Calculated properties

Q: What does band alignment (HSE06, as a correction to r²SCAN) give for Ca2ScTaO6 (10-10) (space group R3) (against: GaAs) (remark: a learned potential puts a cut that couldn't be used 0.14 J/m² lower)?
A: The barrier for electrons from GaAs by HSE06 is 2.65 eV, the barrier for holes from GaAs by HSE06 is 1.73 eV and the limiting barrier from GaAs by HSE06 at the most stable face is 1.73 eV.

Task: estimate the DFT (r2SCAN) result for Ag2Pt2O7 (space group Fd-3m).
Answer: bulk modulus 183 GPa

Task: estimate the DFT (r2SCAN) result for ZrSb2 (101) (space group I4/mcm).
Answer: surface energy 0.9 J/m2

Task: estimate the r²SCAN+rVV10 result for Sc5GeNb18S36 (space group P312).
Answer: magnetic moment 0.0 μB/atom

Q: What does DFT (r2SCAN) give for La2Ti3O9 (space group C2/m) (remark: no self-trapped carrier was found)?
A: The electron self-trapping energy is 0.00 eV and the self-trapping energy of an electron on a metal or metalloid is 0.00 eV.

Task: estimate the hybrid DFT (HSE06) result for Sr3CdO4 (space group Pm-3m).
Answer: magnetic moment 0.0 μB/atom

Q: What does DFT (r2SCAN) give for CsKSn2O3 (space group R-3m)?
A: The magnetic moment is 0.0 μB/atom.

Q: What does r²SCAN+rVV10 give for BiPS4 (space group Ibca)?
A: The density is 4.27 g/cm³, the energy above competing phases is -29 meV/atom and the cohesive energy is 3.45 eV/atom.
In the lab, it shows a density of 4.18 g/cm³ (single crystal, directly measured density).

Q: What does DFT (r2SCAN) give for TiClF3 (space group I41/a) (remark: with most of the surface rearranged)?
A: The share of the equilibrium shape on its main form of face is 89 %, the flatness of the equilibrium shape is 1, the elongation of the equilibrium shape is 1.15, the sphericity of the equilibrium shape is 0.88 and the formation energy of a 5 nm particle is -3.159 eV per atom.

Q: What does DFT (r2SCAN) give for CaYPt4Si4 (space group P4mm)?
A: The bulk modulus is 151 GPa.

Q: What does DFT (r2SCAN) give for Nd2SmPa3O12 (space group Imma)?
A: The bulk modulus is 205 GPa.

Task: estimate the hybrid DFT (HSE06) result for Cu2AlSi2As3Se2 (space group Imm2).
Answer: calculated least direct gap 0.70 eV, calculated band gap with spin-orbit coupling 0.66 eV, density 4.62 g/cm³ and energy above competing phases 60 meV/atom